Computed values

formula, symmetry, functional, "volume in a learned potential, at its own relaxed structure [Å³ per atom]", "formation energy in a learned potential, at its own relaxed structures [eV per atom]", "energy above rivals in a learned potential, at its own relaxed structures [meV per atom]"
PtPa₃SnN₄, P4/mmm, "the learned potential PET-MAD, at its own relaxed structure and not DFT's", 17.62, -1.705, 174